Computed values

Crystal & Space group & System & Method & Mean NN distance [Å] & Film thickness t from the outermost nuclear positions [Å] & Shortest interatomic distance d_min [Å] \\
\hline
Y3C2 & R-3m & (11-20) surface, 7.2 Å film & r²SCAN & 2.283 & 5.472 & 2.217 \\